At the r2SCAN on r2SCAN+rVV10 geometries level, a Ru atom (bonded to 7 C, and to 3 Ru of the surface) of intact adsorbed tricarbonyl(2,3-dimethylbutadiene)ruthenium on bare Ru(0001) surface (0.99 nm⁻² coverage) (remark: at best metastable, as a reacted form is lower) shows a Bader effective charge of ruthenium in the ground state of 0.68 e, an atoms-in-molecules (AIM) charge on Ru with the core vacancy present and its charge counted of 0.28 e and an increase in the adsorbate's Bader electron population with the core hole (an overestimate of the charge transfer) of 0.93. According to r2SCAN on r2SCAN+rVV10 geometries, a surface Ru atom (bonded to 6 Al and 4 Ru, and to Cl of the adsorbate; level with the adsorbate-free surface's top heavy atom; one of 2 alike) beside reacted SiMe2Cl2 (split into C2H6Si (on Ru) and 2 × Cl (on Al and Ru)) on clean (110) surface of RuAl (1.00 nm⁻² coverage) (remark: other products may be lower) has a Bader effective charge of ruthenium in the ground state of -1.61 e and an atoms-in-molecules (AIM) charge on Ru with the core vacancy present and its charge counted of -1.48 e.